Computed values

According to DFT (PBEsol), an Al_In center (5-fold site) in orthorhombic In3GeO6 (Cmc21, No. 36) (1 in 12) has a D(E) averaged from about 0.4 eV below to about 0.4 eV above EF of 0.111 states/eV per atom.
At the r²SCAN+SOC level, a V_Sc^{×} center (site 2 of 3) in orthorhombic Sc5Sb4Bi (Immm, No. 71) (30-atom cell, from the pure elements) (remark: doubtful: it includes the strain energy of another functional's geometry) shows an energy of formation of 3.94 eV.